DFT results

[r2SCAN ΔSCF on r2SCAN+rVV10 geometries] OH-terminated amorphous SiO2 (4.1 OH nm⁻²), B atom (in BH2; bonded to 2 H, and to O of the surface) of reacted BH3 (split into BH2 (on O) and H (on Si)), adsorption density 0.69 nm⁻² (remark: its lab check passed, but had no case like this; one small patch, and a learned potential made the glass; the surface is metastable, as it has a lower form; other products may be lower): B 1s BE (vs. E_vac of the adsorbate-free surface, one-point calibration to experiment) = 197.32 eV